First-principles data

HSE06 run on orthorhombic Hf0.5Zr0.5O2(100) on amorphous SiO2, O atom (bonded to 2 Si at 1.69 to 1.74 Å, 1 Hf at 2.58 Å and 1 Zr at 2.61 Å; 3.3 Å from the defect's centre; 0.3 Å into the amorphous SiO2 from the interface) at an O vacancy with added Cl (charge +3; 0.5 Å into the amorphous SiO2 from the interface) in a stack (remark: one small model of the interface; the alloy is an ordered stand-in) finished: IAO atomic charge of oxygen in the electronic ground state = -0.89 e
DD-PBE0 on HSE06 geometries run on wurtzite aluminum nitride (P63mc, hexagonal), Sb-on-N substitution, charge -1, spin 1/2, about Cs symmetry, nucleus: Sb with 4 Al at 2.36 to 2.41 Å, part of the defect, 2.41 Å from the atom with the most spin (remark: the isotropic part lacks core polarization) finished: A_iso(¹²¹Sb) = -14.8 MHz, axial component (A∥ − A_iso)/2 of the antimony-121 hyperfine tensor = 0.55 MHz